Calculated properties

compound, case, method, remark, result
α-cristobalite SiO2(101) with 4.9 single silanols per nm², "reaction Hf-O-H* + Ti(OMe)4 → Hf-O-Ti(OMe)3* + MeOH (next cycle's ligand exchange; following O-H* + HfCl4 → O-HfCl3* + HCl and then O-HfCl3* + H2O → O-HfCl2(OH)* + HCl and then O-HfCl2(OH)* + H2O → O-HfCl(OH)2* + HCl and then O-HfCl(OH)2* + H2O → O-Hf(OH)3* + HCl; the grafted Hf is bonded to one O and one OH of the surface), 1.63 nm² cell", HSE06-D3(BJ)//r²SCAN+rVV10, r2SCAN+rVV10 missed its lab check on barriers, "surface reaction barrier from the adsorbed reactant, E_act 0.85 eV; ΔE‡ measured from the infinitely separated reactants -1.15 eV; reverse barrier height with respect to the products in their adsorbed state 0.76 eV; maximum uphill energy along the full pathway through desorption, from any state to any later one 1.10 eV"
"TiN (100), bare", "tricarbonyl(trimethylenemethane)ruthenium adsorbed on a full inhibitor layer of ethanol (bound by EtOH → C2H5O* + ½ H2; 6.7 per nm²), surface cell area 1.78 nm²", r²SCAN+rVV10, its electronic state is in doubt, min. d(H···H) between adsorbate and inhibitor 2.25 Å; h(Ru) of the precursor above the uppermost heavy atom of the unperturbed layer 3.6 Å; q_Bader of the adsorbed molecule -0.01 e